Crystal & Symmetry & Case & Functional & Remark & Result \\
\hline
Si & Fd-3m, #227 & recoiling Si atom, bonded to 4 Si, 144-atom cell at 0 K, kicked along [0.69 1 -0.38], 54° from pointing at a bonded neighbour, on a line that passes 1.2 Å from the Si atom 4.3 Å ahead, one trajectory after a recoil of 11.9 eV & r2SCAN molecular dynamics & - & potential energy over the perfect crystal's (at 3.75 fs) 0.64 eV; potential energy over the perfect crystal's (at 5.03 fs) 1.05 eV; potential energy over the perfect crystal's (at 7.67 fs) 1.98 eV; potential energy over the perfect crystal's (at 11.87 fs) 3.18 eV; potential energy over the perfect crystal's (at 16.39 fs) 3.81 eV; potential energy over the perfect crystal's (at 24.54 fs) 5.20 eV \\
the reaction SiCl4* → SiCl3* + Cl* on Si-terminated C54-TiSi2(111) & - & - & rev-vdW-DF2 & this method missed its lab check & activation barrier from the adsorbed reactant 0.61 eV; energy of the transition state relative to the gas-phase reactant 0.22 eV \\